Task: estimate the r2SCAN result for In substituting for Sr in rock-salt SrO (Fm-3m) (1 in 16) (remark: doubtful).
Answer: total spin moment ms of the cell 0.999 μB and maximum local spin moment 0.327 μB